Calculated properties

interstitially incorporated Mo in amorphous As2Se3, ground-state site in each structural model, averaged over models by PBEsol on r2SCAN geometries (remark: not checked against measurements; a learned potential made the glass; the guest binds to a flaw of the glass in some cells) → (2+/1+) double donor level above the valence band 0.36 eV, (1+/0) donor level above the valence band 0.57 eV
gaseous Rh(NMe2)2, name: bis(dimethylamido)rhodium by G0W0@ωB97X-D3(BJ)//ωB97X-D3(BJ) (remark: not checked against measurements) → ionization energy of occupied level 1, counted from the highest, degenerate levels grouped 7.2 eV, ionization energy of occupied level 2, counted from the highest, degenerate levels grouped 7.3 eV, ionization energy of occupied level 3, counted from the highest, degenerate levels grouped 7.7 eV, ionization energy of occupied level 4, counted from the highest, degenerate levels grouped 7.7 eV, ionization energy of occupied level 5, counted from the highest, degenerate levels grouped 8.2 eV, ionization energy of occupied level 6, counted from the highest, degenerate levels grouped 8.3 eV
monoclinic HfO2, calcium–nitrogen complex (Ca_Hf–N_O), charge 0, spin 1/2, on the O site with 3 Hf at a mean 2.08 Å, about C1 symmetry, nucleus: O with 3 Hf at 2.02 to 2.12 Å, 2.61 Å from the atom with the most spin by r2SCAN on HSE06 geometries (remark: in a test radical the isotropic part was over 25% off the all-electron value) → Fermi contact hyperfine coupling a_iso of ¹⁷O -5.10 MHz, anisotropic ¹⁷O hyperfine coupling constant b (A∥ = a + 2b) -2.98 MHz
RhSi in Pnma, W migration by the vacancy mechanism, on Rh's site, paired with a vacancy of Rh, axes b < a < c by RPBE on r2SCAN geometries (remark: not checked against measurements) → solute–vacancy binding energy (positive = attractive) 0.23 eV
Ge-doped InAlP2 (P-4m2, 1.4×10²¹ cm⁻³, 12.5% of Al sites substituted), periodically doped ordered alloy, neutral impurities, r2SCAN cell parameters from before doping, excluding SOC by TASK on r2SCAN geometries (remark: not checked against measurements; other states lie between the host-like edges; the band edge that is followed isn't the host's outermost in this method) → computed E_g(doped) − E_g(undoped), taken between host-like band edges -0.014 eV
beta-Si3N4, sodium interstitial (Na_i), charge state +1 by HSE (remark: rough, as an atom is too loosely held to be harmonic) → on-site spring constant k_min of sodium in the most compliant direction 0.4 eV/Å², middle eigenvalue of the on-site force-constant matrix of Na 6.9 eV/Å², largest eigenvalue of the on-site force-constant matrix of Na 6.9 eV/Å²
amorphous Ga-Zn oxide (Ga:Zn = 1:5), Zn atom (with a share of the trapped electrons; neighbours O at 1.94, 1.98 and 2.46 Å; nearest metal Ga at 2.42 Å; 1.51 Å from the defect) at an O vacancy with one H 2.8 Å away (charge -1; as H on metal; the missing O was bonded to 1 Ga and 2 Zn; the metals nearest to the vacant site are Zn at 1.5 Å, Ga at 1.6 Å, Zn at 1.9 Å, Zn at 3.2 Å and Zn at 3.5 Å) by r2SCAN ΔSCF (remark: not checked against measurements; a learned potential made the glass; metals trap two of the electrons, and in HSE06 such forms are almost never as stable as charge +1; without the cell's charged background, about 0.2 eV higher per unit of positive charge) → ΔE_B(Zn 2p) with respect to the pristine-film Zn average 0.24 eV
amorphous In-Zn-O with In:Zn = 1:3, O atom (neighbours Zn at 1.93 Å (which has 4 O), Zn at 1.93 Å (4 O), In at 2.02 Å (4 O)), defect-free quenched configuration #6, spectral broadening 1 eV, measured ZnO peak used as the energy calibration standard by LAK with a full core hole on r2SCAN geometries (remark: not checked against measurements; a learned potential made the glass) → absorption cross-section at the only O K-edge peak 1.01 Mb
reaction Cu(iPr-amd)* → Cu* + iPr-amd* on Al-terminated θ-CuAl2(001) precovered with 16.4 H per nm², 1.83 nm² cell, iPr-amd: N,N'-diisopropylacetamidinate by harmonic transition-state theory on RPBE//rev-vdW-DF2 (remark: the surface itself rearranges; the layer rearranges into a higher form than its reference, and a lower one may exist; may include a further rebuilding of the surface; the barrier may be far too high, as the top wasn't joined to the reactant; any barrier to entering the layer is left out; no saddle, as the path falls straight to the products; may be too fast, as any rise to the separated fragments isn't counted) → log10 of the probability of reaction per impinging gas molecule at 300 °C, provided the layer does not block it -5.7
NH3* → NH2* + H* on Cp-precovered Rh(211) (1.7 Cp/nm²), periodic surface cell of 1.78 square nanometres by harmonic transition-state theory on rev-vdW-DF2 (remark: this method missed its lab check on clean surfaces' barriers; the search may have missed a lower arrangement of the layer) → log10 k_fwd (s⁻¹) at 200 °C 5.0, log10 k_fwd (s⁻¹) at 300 °C 6.2, log10 k_fwd (s⁻¹) at 400 °C 7.1, log10 of the reverse rate coefficient in s⁻¹ per surface site at 300 °C, for unit coverages of the reacting species 1.7
zinc blende BN, titanium replacing boron (Ti_B), ground-state configuration in each charge state by DD-r2SCAN (remark: not checked against measurements) → relaxation volume at charge -1, Fermi level at the top of the valence band 13.4 Å^3, defect relaxation volume in charge state -1 at E_F = E_CBM 12.8 Å^3, slope of defect formation energy vs. (001) biaxial tensile strain, charge state -1, Fermi level at VBM -539 meV/%, slope of defect formation energy vs. tensile strain, uniaxial stress along [110], charge -1, Fermi level at the valence band edge -272 meV/%
bare CoSi2(111), ending in a Si-Co-Si trilayer, surface Co atom (bonded to 7 Si, and to Ga of the adsorbate; 0.6 Å below the adsorbate-free surface's top heavy atom) beside reacted GaCl3 (split into Cl2Ga (on Co and Si) and Cl (on Co and Si)), coverage 0.91 per nm² by r2SCAN ΔSCF on r2SCAN+rVV10 geometries (remark: its lab check passed, but had no case like this; other products may be lower) → Co 2p3/2 CLS relative to the substrate component -0.04 eV, Co 2p3/2 XPS shift due to initial-state effects, measured from the substrate's own peak 0.06 eV, final-state contribution to the Co 2p3/2 core-level shift relative to the substrate peak -0.10 eV
Os in P63/mmc, Re solute by PBEsol on r2SCAN geometries (remark: the same calculation in r2SCAN missed its lab check on differences between solutes) → activation energy for vacancy-mediated diffusion at equilibrium, referenced to the most stable site 6.78 eV
second transition state in the aqueous cleavage of the Ge-O bond of Ge(GeH3)3-OH (a cluster model of germanium) by OH⁻, 3 further explicit waters, etchant at 1 mol/L, associative path; at this point: Ge-O breaks and H transfer by ωB97M-V/SMD//B3LYP-D4 → Ge-O WBO (bond to leaving group) 0.09, intrinsic atomic orbital (IAO) charge on the Ge center 0.46 e, partial charge on the leaving oxygen from intrinsic atomic orbital analysis -0.84 e
bond scission step AlI3* → AlI2* + I* on the Al/Ir-terminated (110) facet of IrAl at an initial coverage of 9.8 F* per nm², periodic surface cell of 1.02 square nanometres by RPBE//rev-vdW-DF2 (remark: the layer has a lower arrangement that the search missed; the barrier may be too high, as the path starts above the reactants' lowest state; the saddle has no imaginary mode on a rigid slab; the surface itself rearranges; the layer rearranges into a higher form than its reference, and a lower one may exist; the search may have missed a lower arrangement of the layer; may include a further rebuilding of the surface; the clean surface's value is doubtful) → ΔΔE_TS (covered − clean, each vs. gas phase) 0.58 eV
aqueous cleavage of the Sn-O bond of Sn(CH3)(OH)2-OSn(OH)2CH3 (a cluster model of a tin-oxo resist) by water (helped by NH3), 3 extra explicit H2O, [etchant] = 1 M, hydrolysis pathway by ωB97M-V/C-PCM//B3LYP-D4 (remark: this method missed its lab check; includes the metal's uptake of water; the metal may hold too few waters; forms with a further bridge, which can be much lower, were left out) → ΔG(separated reactants → reactant complex) at 25 °C -43.2 kJ mol⁻¹, Gibbs energy of activation Δ‡G from separated reactants (tin–oxygen bond cleavage, T = 25 °C) -11.5 kJ mol⁻¹, product-complex free energy at 25 °C, referenced to the free reactants -22.0 kJ mol⁻¹